DFT results

[HSE06 hybrid DFT] (110)-oriented Ti₂Nb₂CN₃ surface (P4mm, no. 99), slab thickness = 4.3 Å (remark: doubtful: it includes the strain energy of another functional's geometry): surface energy γ = 1.43 J m-2
[SevenNet-l3i5 (machine-learned potential)] Ba2Ca7 (P-31m), (10-11) surface, 10.1 Å film: surface energy γ = 0.22 J m-2
[GGA-PBEsol] (112̄0)-oriented Pt₂PdGe₄ surface (R3̄m, no. 166), slab thickness = 4.0 Å: surface energy γ = 1.00 J m-2
[r2SCAN meta-GGA] (110)-oriented Ti₄Ta₂C₅ surface (C2/m, no. 12), slab thickness = 4.4 Å: surface energy γ = 3.16 J m-2
[GGA-PBEsol] (001)-oriented NbZnGa surface (P4/nmm, no. 129), slab thickness = 13.6 Å: surface energy γ = 2.22 J m-2
[r2SCAN meta-GGA] Cs2RuCl6 (Fm-3m), (110) surface, 10.7 Å film (remark: doubtful: the reference from which the result counts may be unsound): surface energy γ = 0.09 J m-2
[r2SCAN meta-GGA] (112̄0)-oriented La₂PTe surface (R3m, no. 160), slab thickness = 12.7 Å: surface energy γ = 0.97 J m-2
[MS-B86bl] (101̄0)-oriented Hf₂Fe₃Sn surface (P6₃/mmc, no. 194), slab thickness = 8.8 Å (remark: doubtful: it includes the strain energy of another functional's geometry): surface energy γ = 2.41 J m-2
[r2SCAN meta-GGA] (101̄0)-oriented Mg₂Si surface (P6̄2m, no. 189), slab thickness = 6.1 Å: surface energy γ = 0.99 J m-2
[GGA-PBEsol] (100)-oriented NiPS surface (P2₁/c, no. 14), slab thickness = 11.0 Å: surface energy γ = 0.39 J m-2
[HISS] (112̄0)-oriented Mn₄AlC₂As surface (P6̄m2, no. 187), slab thickness = 4.4 Å (remark: doubtful: it includes the strain energy of another functional's geometry): surface energy γ = 1.30 J m-2
[r2SCAN meta-GGA] (001)-oriented FeSi₂ surface (P4/mmm, no. 123), slab thickness = 10.2 Å: surface energy γ = 2.32 J m-2